At the PET-MAD-S 1.6 (machine-learned potential) level, white tin (Sn) (+2% biaxial strain in the (001) plane) shows a frequency of the lowest Γ-point optical mode (negative values denote imaginary frequencies) of 34.68 cm⁻¹.
According to TPSS, trigonal ordered Sn0.25Si0.75 (P3m1) (on the lattice of GeSi3) has a near-Fermi-level density of states (DOS, window half-width ≈ 0.2 eV) of 0.094 states/eV per atom.
According to GGA-PBE, monoclinic FeNiP (Pm) (-1% biaxial strain in the (010) plane) has a longest Fe–neighbour distance in the first coordination sphere of 2.712 Å and an out-of-plane strain normal to (010) of 1.101 %.
At the AM05 level, Ca2Cu6P5 (I4/mmm) (-2% biaxial strain in the (001) plane) shows a near-Fermi-level density of states (DOS, window half-width ≈ 0.4 eV) of 0.223 states/eV per atom.
At the GGA-PBE level, monoclinic KBiZr2O6 (C2/m) shows a volume of 18.7 A^3/atom.
According to AM05, a sheet of PbO (-0.5% biaxial strain in its plane) has an ionization potential of 4.21 eV.
According to SevenNet-0 (machine-learned potential), tetragonal GeLaYO4 (I4mm) has a frequency of the lowest Γ-point optical mode (negative values denote imaginary frequencies) of 40.01 cm⁻¹.
According to HSE06@PBE, orthorhombic HgPdO2 (Pmna) has a calculated lowest direct band-gap energy E_dir of 1.153 eV.
According to r²SCAN, cubic Sn2PbZrO6 (Fm-3m) has a length of lattice vector a of 8.368 Å, a D_calc of 7.163 g/cm³ and an average nearest-neighbor distance ⟨d_NN⟩ of 2.248 Å.
According to GGA-PBEsol, rhombohedral CdPtH6 (R-3) (at 1.5 GPa) has an effective mass of electrons of 0.38 mₑ.
According to r²SCAN, Ag3Fe (Fm-3m) has a near-Fermi-level density of states (DOS, window half-width ≈ 0.2 eV) of 0.709 states/eV per atom, a Fermi velocity averaged over the Fermi surface of 4.460 10⁵ m/s, a degree of spin polarisation around E_F of -60.39 % and a maximum spin magnetic moment on a single atom of 3.217 Bohr magnetons.
According to GGA-PBEsol, Hf3Al3C5 (P63/mmc) (at 5 GPa) has a length of lattice vector a of 3.284 Å, a c-axis lattice parameter of 27.00 Å, a D_calc of 8.909 g/cm³, an average nearest-neighbor distance ⟨d_NN⟩ of 2.105 Å and an average Hf-site bond length (6 nearest neighbors) of 2.331 Å.